Computed values

BiHfTi2O8 in P-42m; HSE06; calculated bandgap energy 1.32 eV
Ni₂GaAl₂ in I4mm; r2SCAN; incompressibility 154 GPa
Ag₂BeSiTeSe₃ in P1; r2SCAN; heat of formation -0.40 eV/atom
Co2AlSi2 in P-3m1; Meep, on r2SCAN; image contrast of the mask's dense lines 95.4 %; mask ΔBF between two pitches 5.1 nm